Calculated properties

crystal, case, theory, remark, quadrupole coupling C_Q of ¹⁷O [MHz]
"InGaZnO4 (amorphous, quench rate = 270 K/ps)", "O atom (bonded to 1 In, 2 Ga and 1 Zn at 1.81 to 2.35 Å), non-defective cell, melt-quench realization 7", LAK on r2SCAN geometries, such values missed their lab check; a learned potential made the glass, 2.13